Computed values

1. orthorhombic BiFe$_2$SbO$_8$ [Immm], +2.4% uniaxial strain along [100]: r2SCAN+rVV10 max. atomic spin moment m$_s$ 4.040 Bohr magnetons, E$_{strain}$ 5.708 meV atom⁻¹, applied uniaxial stress (σ > 0 for tension) 6.561 GPa
2. Cs2SrMnBr6 [Fm-3m]: r²SCAN max. atomic spin moment m$_s$ 4.610 Bohr magnetons
3. trigonal CuSrO$_6$I [P312], -0.75% uniaxial strain along [1-100]: HSE max. atomic spin moment m$_s$ 1.098 Bohr magnetons, E$_{strain}$ 0.380 meV atom⁻¹, applied uniaxial stress (σ > 0 for tension) -1.179 GPa
4. CuSiO3 [Pmma], -0.5% biaxial strain in the (001) plane: RS-DDH (remark: not the ground state) max. atomic spin moment m$_s$ 0.779 Bohr magnetons